{"compound": "Lu5Co4Ge10", "space_group": "P4/mbm", "system": "(001) surface, no spin", "method": "r2SCAN", "surface energy [J/m²]": 1.53}